At the r2SCAN+rVV10 level, dicarbonyl(methylcyclopentadienyl)(nitrosyl)molybdenum adsorbed on a full inhibitor layer of butanethiol (bound by BuSH → C4H9S* + ½ H2; 5.6 per nm²) on bare TiN(100) (1.78 nm² cell) (remark: not checked against measurements; the reference layer relaxed to a lower form) shows an adsorption energy for molecular (undissociated) adsorption, negative if favorable of -0.43 eV.

According to optB88-vdW//r2SCAN+rVV10, H2 adsorbed on methylated amorphous SiO2 (a model of SiOCH), with 2.8 Si-CH3 and 1.4 OH per nm², carrying the product of O-H* + Ru(EtCp)(NC4H4) → O-Ru(EtCp)* + pyrrole (lateral cell area: 1.45 nm²) (remark: not checked against measurements; one patch of a glass that a learned potential made; the reference surface relaxed to a lower form; the slab may have a lower form) has an adsorption energy for molecular (undissociated) adsorption, negative if favorable of -0.48 eV.

At the rev-vdW-DF2//r2SCAN+rVV10 level, HfCl4 adsorbed on a full inhibitor layer of butyltrihydroxysilane (bound by Si(nBu)(OH)3 + OH* → SiC4H11O3* + H2O; 4.2 per nm²) on amorphous HfO2 with 6.7 OH/nm² (lateral cell area: 1.19 nm²) (remark: not checked against measurements; includes a rearrangement of the surface; one patch of a glass that a learned potential made; the reference layer relaxed to a lower form) shows an adsorption energy for molecular (undissociated) adsorption, negative if favorable of -0.45 eV.

At the r2SCAN+rVV10 level, (cyclopentadienyl)tris(dimethylamido)hafnium adsorbed on a full inhibitor layer of 1-octanethiol (bound by OctSH → C8H17S* + ½ H2; 6.1 per nm²) on clean (110) surface of tungsten (lateral cell area: 1.48 nm²) (remark: not checked against measurements) shows an adsorption energy for molecular (undissociated) adsorption, negative if favorable of -0.50 eV.

At the optB88-vdW//r2SCAN+rVV10 level, tris(acetylacetonato)ruthenium adsorbed on a full inhibitor layer of acetic acid (bound by AcOH → C2H3O2* + ½ H2; 7.6 per nm²), less one molecule per cell, on clean (0001) surface of ruthenium (lateral cell area: 1.57 nm²) (remark: not checked against measurements) shows an adsorption energy for molecular (undissociated) adsorption, negative if favorable of -1.38 eV.

At the rev-vdW-DF2//r2SCAN+rVV10 level, H2 adsorbed on a full inhibitor layer of CF3COOH (bound by CF3COOH → C2O2F3* + ½ H2; 6.1 per nm²) on clean (111) surface of copper (lateral cell area: 1.48 nm²) (remark: r2SCAN+rVV10 missed its lab check on layers' densities and losses) shows an adsorption energy for molecular (undissociated) adsorption, negative if favorable of 0.11 eV.

At the r2SCAN+rVV10 level, H2 adsorbed on amorphous Al2O3 with 7.2 OH per nm², carrying the product of O-H* + MoCp2H2 → O-MoH2(C5H5)* + CpH (1.11 nm² cell) (remark: not checked against measurements; one patch of a glass that a learned potential made; the slab has a lower form) shows an adsorption energy for molecular (undissociated) adsorption, negative if favorable of -0.11 eV.